m-HfO₂, defect pair of a Lu dopant on a Hf site and a S dopant on an O site, charge 0, spin 1/2, on the O site with 3 Hf at a mean 2.08 Å, about C1 symmetry, nucleus: O with 3 Hf at 2.12 to 2.24 Å and 1 Lu at 2.29 Å, 2.89 Å from the atom with the most spin by DD-PBE0 on HSE06 geometries (remark: this charge is never the stable one) → isotropic ¹⁷O hyperfine constant A_iso -14.6 MHz, anisotropic part b of the ¹⁷O hyperfine interaction (A∥ = a_iso + 2b) -6.36 MHz, quadrupolar coupling constant χ of oxygen-17 0.28 MHz, Voronoi spin population of the atom 0.042 electrons
corundum (Al₂O₃), defect pair of a La dopant on an Al site and a Mg dopant on an Al site, charge 0, spin 1/2, about C1 symmetry, nucleus: O with 4 Al at 1.86 to 1.99 Å, 2.74 Å from the atom with the most spin by HSE06 → isotropic ¹⁷O hyperfine constant A_iso -4.02 MHz, anisotropic part b of the ¹⁷O hyperfine interaction (A∥ = a_iso + 2b) -3.92 MHz, quadrupolar coupling constant χ of oxygen-17 2.33 MHz, EFG asymmetry (V_xx − V_yy)/V_zz 0.54, Voronoi spin population of the atom 0.021 electrons, site-projected net spin of s character (PAW sphere) 0.001 electrons
m-ZrO₂, defect pair of a C dopant on an O site and a Nb dopant on a Zr site, charge 0, spin 1/2, on the O site with 4 Zr at a mean 2.21 Å, about C1 symmetry, nucleus: O with 3 Zr at 2.15 to 2.27 Å and 1 Nb at 2.23 Å, 2.54 Å from the atom with the most spin by HSE06 (remark: this charge is never the stable one) → isotropic ¹⁷O hyperfine constant A_iso -24.8 MHz, anisotropic part b of the ¹⁷O hyperfine interaction (A∥ = a_iso + 2b) -10.5 MHz, quadrupolar coupling constant χ of oxygen-17 -1.66 MHz, EFG asymmetry (V_xx − V_yy)/V_zz 0.43, Voronoi spin population of the atom 0.064 electrons, site-projected net spin of s character (PAW sphere) 0.003 electrons
HfZrO₄ (space group Pc, monoclinic), Ta dopant on a Hf site, polar orthorhombic phase, Hf and Zr in alternate (001) planes, charge -2, spin 1/2, about C1 symmetry, nucleus: O with 1 Ta at 2.06 Å, 1 Hf at 2.13 Å and 1 Zr at 2.15 Å, 2.06 Å from the atom with the most spin by HSE06 (remark: this charge is never the stable one) → isotropic ¹⁷O hyperfine constant A_iso 0.19 MHz, anisotropic part b of the ¹⁷O hyperfine interaction (A∥ = a_iso + 2b) -3.77 MHz, quadrupolar coupling constant χ of oxygen-17 2.30 MHz, EFG asymmetry (V_xx − V_yy)/V_zz 0.42, Voronoi spin population of the atom 0.040 electrons, PAW-sphere p spin population of the atom 0.009 electrons
beta-Ga₂O₃ (space group C2/m, monoclinic), defect pair of a C dopant on an O site and an O monovacancy, charge -1, spin 1/2, on the O site with 3 Ga at a mean 1.91 Å and the O site with 4 Ga at a mean 2.01 Å, about Cs symmetry, nucleus: O with 3 Ga at 1.83 to 1.95 Å, 4.31 Å from the atom with the most spin by HSE06 (remark: this charge is never the stable one) → isotropic ¹⁷O hyperfine constant A_iso -6.40 MHz, anisotropic part b of the ¹⁷O hyperfine interaction (A∥ = a_iso + 2b) -0.73 MHz, quadrupolar coupling constant χ of oxygen-17 5.21 MHz, EFG asymmetry (V_xx − V_yy)/V_zz 0.39, Voronoi spin population of the atom 0.004 electrons, site-projected net spin of s character (PAW sphere) 0.001 electrons